Simulation summary

Task: estimate the r2SCAN+rVV10 result for a copper atom occupying a manganese lattice site (Cu_{Mn}) (next to 3 Br and 3 Cl) in Mn₂Cl₂BrI [#8] (site fraction 1/8) (remark: doubtful: the moment doesn't fit the electron count, so bands are partly filled on this k-mesh).
Answer: net spin magnetic moment per cell 4.227 Bohr magnetons and maximum site-projected spin moment 4.572 Bohr magnetons

Q: What does DFT (PBEsol) give for the neutral strontium vacancy (V_{Sr}) (next to 2 Ga and 5 Zn) in Sr₄Zn₃Ga [#25] (32-atom supercell, referenced to the pure elements)?
A: The E_f is 1.80 eV.

Task: estimate the SCAN+rVV10 result for FeCuAl [#129].
Answer: N(E) within ~0.2 eV of EF 0.396 states/eV per atom, electron spin polarization in an energy window around EF -20.65 % and maximum site-projected spin moment 2.414 Bohr magnetons

Task: estimate the DFT (PBEsol) result for Ca₃RhIn₃Ge₂ [#189].
Answer: ΔEf -0.60 eV per atom

Q: What does SevenNet-0 (machine-learned potential) give for La₂LuNbO₇ [#40] (remark: doubtful: the cell and its end members may not have kept one structure)?
A: The enthalpy of mixing ΔH_mix from the Cmcm end members La₃NbO₇ and Lu₃NbO₇ is -17.95 meV atom⁻¹.

Q: What does PET-OMat-S (machine-learned potential) give for a neutral Co vacancy in HfCoPtIn [R3m] (32-atom cell, from the pure elements)?
A: The E_f is -0.05 eV.

Task: estimate the DFT (r2SCAN) result for the (10-10) surface of CaAuAl [P-62m] (12.3 Å film).
Answer: γ_surf 0.94 J/m^2

Q: What does hybrid DFT (HSE06) give for the neutral zinc vacancy (V_{Zn}) (site 1 of 2) in Mg₃Zn₄O₇ [#44] (supercell size: 28 atoms)?
A: The calculated maximum bandgap in the neighbourhood of the Fermi energy is 1.887 eV, the calculated electronic gap between occupied and empty levels is 0.249 eV, the net spin magnetic moment per cell is 2 Bohr magnetons and the maximum site-projected spin moment is 0.445 Bohr magnetons.

Q: What does BEEF-vdW give for Ta4MoS10 [R3m]?
A: The N(E) within ~0.4 eV of EF is 0.515 states/eV per atom.

Q: What does r2SCAN+SOC give for AuAl [P-6m2]?
A: The N(E) within ~0.4 eV of EF is 0.265 states/eV per atom.

Q: What does hybrid DFT (HSE06) give for the (10-10) surface of TiPdIn [P-62m] (17.6 Å film) (remark: doubtful: it includes the strain energy of another functional's geometry)?
A: The γ_surf is 1.49 J/m^2.

Q: What does hybrid DFT (HSE06) give for SrNi₂Ge [#194]?
A: The N(E) within ~0.4 eV of EF is 0.432 states/eV per atom.